According to GFN1-xTB (tight binding), α-titanium (No. 194) (+1% (0001) biaxial strain) has an E(ε) − E(0) of 3.182 meV per atom and a direction-averaged in-plane stress σ_ip (positive for tension) of 2.620 GPa.

According to PET-OMat-S (machine-learned potential), Na2GeO3 (Cmc21) (-3% biaxial strain in the (001) plane) has an E(ε) − E(0) of 9.303 meV per atom and a direction-averaged in-plane stress σ_ip (positive for tension) of -3.486 GPa.

According to DFT (PBEsol), CLYC (cesium lithium yttrium chloride) (uniaxially strained by +2% along [110]) has an E(ε) − E(0) of 1.038 meV per atom and a σ_uniaxial (tensile > 0) of 0.582 GPa.

According to non-SCC DFTB (tight binding), high tridymite (silicon dioxide) (+1.5% shear, axes [1-100] and [11-20]) has an E(ε) − E(0) of 0.597 meV per atom and a τ_shear of 0.787 GPa.

According to PET-OMat-S (machine-learned potential), Nb3TaN4 (No. 25) (+3% (001) biaxial strain) has an E(ε) − E(0) of 42.19 meV per atom and a direction-averaged in-plane stress σ_ip (positive for tension) of 19.21 GPa.

At the GFN1-xTB (tight binding) level, SiSn (Pmma) (-1.2% biaxial strain in the (100) plane) shows an E(ε) − E(0) of 3.048 meV per atom and a direction-averaged in-plane stress σ_ip (positive for tension) of -1.490 GPa.

According to PET-OMat-S (machine-learned potential), Zr4PtZn (C2/m) (+3% uniaxial strain along [100], other dimensions held) has an E(ε) − E(0) of 7.446 meV per atom and a σ_uniaxial (tensile > 0) of 3.801 GPa.

According to DFT (PBEsol), Sn3SSe2 (Cmmm) (+1.2% shear strain between [100] and [001]) has an E(ε) − E(0) of 0.208 meV per atom and a τ_shear of 0.217 GPa.

At the GFN1-xTB (tight binding) level, hexagonal-diamond germanium (+3.6% (10-10) biaxial strain) shows an E(ε) − E(0) of 23.73 meV per atom and a direction-averaged in-plane stress σ_ip (positive for tension) of 4.092 GPa.

At the MACE-MPA-0 (machine-learned potential) level, CuSrOS (No. 6) (-3% [100] uniaxial strain, lateral dimensions fixed) shows an E(ε) − E(0) of 5.367 meV per atom and a σ_uniaxial (tensile > 0) of -3.196 GPa.

According to DFT (PBEsol), Zn2GeSiN4 (No. 7) (-3% (010) biaxial strain) (remark: doubtful) has an E(ε) − E(0) of 25.41 meV per atom.

At the SevenNet-l3i5 (machine-learned potential) level, Cu3Au7 (No. 5) (+3% (100) biaxial strain) shows an E(ε) − E(0) of 10.97 meV per atom and a direction-averaged in-plane stress σ_ip (positive for tension) of 3.384 GPa.

According to DFT (PBEsol), an atomically thin sheet of BiAgPCl (biaxial in-plane strain ε = +2%) has an E(ε) − E(0) of 1.097 meV per atom and a mean in-plane 2D stress (positive = tensile) of 0.570 N/m.

According to MEAM (force field), Co2Cu (P-3m1) (-1% biaxial strain in the (0001) plane) has an E(ε) − E(0) of 2.352 meV per atom and a direction-averaged in-plane stress σ_ip (positive for tension) of -3.398 GPa.

According to PET-MAD-S 1.6 (machine-learned potential), Fe2CrHf (No. 123) (uniaxially strained by -2.4% along [001]) has an E(ε) − E(0) of 6.743 meV per atom and a σ_uniaxial (tensile > 0) of -6.641 GPa.

According to DFT (PBEsol), Co4Al3Si (R3) (-0.8% biaxial strain in the (0001) plane) (remark: doubtful) has an E(ε) − E(0) of 1.526 meV per atom and a direction-averaged in-plane stress σ_ip (positive for tension) of -2.820 GPa.